DFT results

With ωB97M-V//r2SCAN+rVV10, we obtain for the reaction N-Zr(C5H5)(NMe2)2* + NH3 → N-Zr(C5H5)(NH2)(NMe2)* + HNMe2 (co-reactant's ligand exchange; following N-H* + ZrCp(NMe2)3 → N-Zr(C5H5)(NMe2)2* + HNMe2; the grafted Zr is bonded to one NH of the surface) on β-Si₃N₄(0001) with mixed NH₂ (6.0 per nm²) and NH (6.0 per nm²) termination (periodic surface cell, 1.50 nm²) (remark: not checked against measurements) an adsorption energy before reaction (negative if bound) of -0.38 eV, a reaction energy (from the separated reactants to the separated products) of 0.15 eV, a reaction energy (from the separated reactants to the separated products, at the best site found) of -0.07 eV, a reaction energy (from the separated reactants to the adsorbed products, before desorption) of -0.02 eV and a desorption energy of the gaseous product of 0.17 eV.